DFT results

low-density amorphous InGaZnO4 (5.53 g/cm³), O atom (bonded to 2 In, 1 Ga and 1 Zn; 3.95 Å from the defect) at an O vacancy (charge 0; the missing O was bonded to 1 In, 1 Ga and 1 Zn; nearest metals Ga at 1.6 Å, In at 1.8 Å, Zn at 1.9 Å, Zn at 3.1 Å and Zn at 3.1 Å)
functional: DFT-r2SCAN
remark: not checked against measurements; a learned potential made the glass; includes a lasting rearrangement of the glass; with the core hole its sign may differ
initial-state O 1s binding-energy shift (relative to its element's mean in the defect-free film): 0.19 eV
initial-state O 1s binding-energy shift (relative to the same atom without the defect): -0.23 eV